Calculated properties

formula  symmetry  system  functional  shortest N-Mo distance [Å]
Mo  Im-3m, #229  Mg_Mo-N_i pair, 3.51 Å pair in a 108-site cell, 2 host atoms common to both first shells, N–Mo coordination number 6  DFT (r2SCAN)  1.94